## Sc3CoCu2 [P4/mmm, No. 123]
PBEsol+DMFT results
largest screened d-shell local moment in the paramagnetic phase: 0.297 μ_B
maximum short-time (τ = 0) d-shell moment: 1.434 μ_B
mass enhancement m*/m: 1.228